DFT results

Compound & Symmetry & Theory & Magnetic moment [μ_B/atom] & observed \\
\hline
monoclinic CaFeO2Cl & C2/m & r2SCAN+U & 0.0 & - \\
triclinic MnP2O7 & P-1 & r2SCAN+U & 0.0 & - \\
Rb2NaCrH6 & Fm-3m & r²SCAN & 0.0 & - \\
monoclinic Nb4MnRu5 & C2/m & r²SCAN & 0.3 & - \\
orthorhombic FeNi2Zn & Pmmm & r²SCAN & 1.0 & - \\
tetragonal Sc4RuIr & P4/mmm & r²SCAN & 0.0 & - \\
monoclinic Rb2CaUTe4 & P2/m & r2SCAN+rVV10 & 0.0 & - \\
rhombohedral Ac6OsO12 & R-3 & r²SCAN & 0.1 & - \\
triclinic CeCl3·7H2O & P-1 & r2SCAN+rVV10 & 0.0 & - \\
trigonal Ba3GaSn2O9 & P-3m1 & r²SCAN & 0.1 & - \\
monoclinic Nb3Mn8Zn & Cm & r²SCAN & 0.1 & - \\
Fe3Sn2 & Pnma & r²SCAN & 1.5 & Fe3Sn2 (monoclinic): saturation moment per atom 1.29 μB \\